First-principles data

formula & functional & remark & energy change on dissociation at 0 K [eV] \\
\hline
the gas-phase dissociation GeHCl⁻ → GeCl + H⁻ & ωB97M-V//ωB97X-D3(BJ) & not checked against measurements & 3.25 \\